Relaxed structures from a DFT study of a free-standing (11-20) film of 8 cation layers cut from hexagonal (P-3m1) La2O3; indexed on a 3.9 × 3.9 × 6.1 Å cell, with 2 H2O taken up on each face per 41 Å² cell

They can include metastable forms, forms that only their symmetry keeps from distorting, and reference structures, such as a clean host or a free molecule. Many lattices were held, and may come from another functional. Learned potentials proposed many of the starting structures, and made any amorphous part.

A film (8 H, 16 La and 28 O atoms), relaxed in r2SCAN+rVV10:
52
Lattice="6.0785 0 0 0 6.8025 0 0 0 32.7" pbc="T T F"
H 5.825 3.139 7.021
O 5.729 3.211 7.974
H 3.72 0.853 8.114
O 3.079 0.224 8.467
H 1.626 5.297 8.624
H 4.43 2.533 8.95
O 2.01 4.609 9.183
La 4.457 5.109 9.193
La 1.411 2.122 9.525
O 3.827 2.704 9.705
O 6.043 0.089 9.831
O 3.898 5.569 11.341
O 0.274 3.274 11.423
La 1.453 5.628 11.42
O 2.197 1.083 11.485
La 4.559 1.138 11.468
La 1.499 2.285 13.387
O 3.955 2.304 13.43
O 2.159 4.564 13.415
La 4.569 4.562 13.392
O 6.021 6.769 13.358
O 2.15 1.125 15.371
La 4.589 1.139 15.38
O 0.019 3.413 15.379
La 1.487 5.667 15.375
O 3.936 5.665 15.36
La 1.495 2.271 17.319
O 3.935 2.285 17.328
O 2.148 4.547 17.341
La 4.597 4.545 17.325
O 6.066 6.8 17.321
O 2.13 1.106 19.269
La 4.587 1.125 19.311
O 0.063 3.444 19.341
O 3.926 5.649 19.284
La 1.516 5.651 19.308
La 1.528 2.272 21.232
O 3.89 2.326 21.214
O 5.814 0.135 21.274
La 4.633 4.583 21.278
O 2.188 4.643 21.358
O 0.044 3.32 22.868
O 2.259 0.705 22.995
La 4.677 1.286 23.173
La 1.63 5.103 23.506
O 4.078 5.603 23.515
H 1.657 0.876 23.75
H 4.46 4.914 24.074
O 3.009 3.185 24.227
H 2.367 2.556 24.578
O 0.358 0.197 24.727
H 0.256 0.266 25.679

A film (8 H, 16 La and 28 O atoms), relaxed in r2SCAN+rVV10:
52
Lattice="6.0785 0 0 0 6.8025 0 0 0 32.7" pbc="T T F"
H 0.279 3.689 7.014
O 0.353 3.603 7.968
H 2.351 5.947 8.128
O 2.997 6.58 8.465
H 4.453 1.505 8.615
H 1.647 4.265 8.944
La 1.624 1.697 9.187
O 4.073 2.195 9.173
La 4.671 4.682 9.517
O 2.256 4.1 9.696
O 0.039 6.715 9.822
O 2.184 1.234 11.333
La 4.628 1.176 11.412
O 5.81 3.527 11.414
La 1.524 5.666 11.458
O 3.887 5.719 11.478
O 0.059 0.034 13.349
La 1.511 2.242 13.384
O 3.924 2.24 13.409
O 2.128 4.5 13.42
La 4.585 4.519 13.379
O 2.145 1.131 15.346
La 4.591 1.133 15.367
O 0.003 3.391 15.374
La 1.495 5.662 15.368
O 3.934 5.674 15.362
La 1.484 2.268 17.314
O 3.927 2.268 17.324
O 2.157 4.543 17.335
La 4.592 4.539 17.324
O 6.073 6.794 17.317
O 2.146 1.102 19.259
La 4.582 1.145 19.283
O 0.044 3.362 19.257
La 1.485 5.647 19.297
O 3.951 5.668 19.303
La 1.508 2.263 21.198
O 3.891 2.251 21.232
O 2.089 4.537 21.263
La 4.52 4.575 21.312
O 0.041 0.1 21.388
O 5.955 3.313 22.929
O 3.797 5.865 23.047
La 4.648 1.139 23.222
La 1.557 5.691 23.323
O 2.191 1.328 23.448
H 0.406 3.363 23.774
H 1.953 2.056 24.069
O 1.685 3.739 24.732
O 6.047 6.8 24.839
H 5.541 6.145 25.333
H 1.624 3.655 25.686

A film (8 H, 16 La and 28 O atoms), relaxed in r2SCAN+rVV10:
52
Lattice="6.0785 0 0 0 6.8025 0 0 0 32.7" pbc="T T F"
H 1.643 0.248 7.006
H 5.543 2.742 7.359
O 6.051 3.396 7.852
O 1.697 0.333 7.961
H 1.96 5.456 8.624
H 0.413 6.76 8.916
O 2.196 4.726 9.244
La 1.563 2.288 9.365
La 4.653 4.539 9.469
O 3.802 2.461 9.641
O 5.961 6.712 9.76
O 0.046 3.499 11.302
O 2.093 1.134 11.426
La 4.525 1.172 11.376
La 1.513 5.661 11.493
O 3.896 5.651 11.459
La 1.49 2.243 13.393
O 3.958 2.266 13.385
O 2.152 4.501 13.433
La 4.589 4.545 13.409
O 0.046 6.759 13.433
O 2.163 1.133 15.347
La 4.595 1.131 15.36
O 0.003 3.39 15.378
La 1.493 5.664 15.379
O 3.936 5.664 15.369
La 1.493 2.262 17.319
O 3.936 2.262 17.328
La 4.596 4.532 17.337
O 0.002 6.792 17.32
O 2.163 4.535 17.35
O 2.152 1.099 19.264
La 4.589 1.143 19.288
O 0.047 3.358 19.264
La 1.491 5.644 19.306
O 3.958 5.666 19.313
O 3.898 2.248 21.238
La 1.515 2.259 21.205
O 2.095 4.534 21.272
La 4.527 4.572 21.321
O 0.049 0.097 21.397
O 5.961 3.308 22.936
O 3.804 5.861 23.057
La 4.655 1.136 23.229
La 1.564 5.689 23.332
O 2.199 1.325 23.455
H 0.413 3.359 23.781
H 1.959 2.053 24.076
O 1.689 3.736 24.74
O 6.057 6.802 24.846
H 5.552 6.15 25.346
H 1.625 3.65 25.694

A film (8 H, 16 La and 28 O atoms), relaxed in r2SCAN+rVV10:
52
Lattice="6.0785 0 0 0 6.8025 0 0 0 32.7" pbc="T T F"
H 1.632 0.25 7.013
H 5.544 2.75 7.357
O 6.045 3.401 7.859
O 1.686 0.336 7.967
H 1.95 5.456 8.631
H 0.403 6.763 8.924
O 2.188 4.728 9.253
La 1.555 2.289 9.374
La 4.646 4.539 9.477
O 3.794 2.462 9.65
O 5.953 6.714 9.769
O 0.036 3.5 11.311
O 2.086 1.136 11.435
La 4.517 1.174 11.386
La 1.505 5.664 11.501
O 3.888 5.653 11.467
La 1.481 2.246 13.402
O 3.947 2.267 13.395
O 2.143 4.503 13.44
La 4.579 4.545 13.416
O 0.041 6.763 13.442
O 2.154 1.142 15.365
La 4.588 1.138 15.374
O 6.07 3.391 15.382
La 1.481 5.669 15.386
O 3.924 5.669 15.375
La 1.491 2.261 17.331
O 3.931 2.273 17.337
La 4.588 4.535 17.333
O 0 6.792 17.326
O 2.142 4.532 17.354
O 2.124 1.1 19.281
La 4.581 1.12 19.321
La 1.508 5.645 19.315
O 3.921 5.643 19.291
O 0.055 3.436 19.35
La 1.52 2.268 21.242
O 3.882 2.321 21.222
O 5.805 0.129 21.287
La 4.624 4.58 21.289
O 2.179 4.639 21.367
O 0.034 3.317 22.878
O 2.252 0.702 23.005
La 4.668 1.283 23.183
La 1.619 5.101 23.514
O 4.068 5.598 23.527
H 1.646 0.869 23.758
H 4.446 4.905 24.085
O 2.993 3.182 24.236
H 2.348 2.551 24.577
O 0.352 0.205 24.734
H 0.259 0.279 25.687
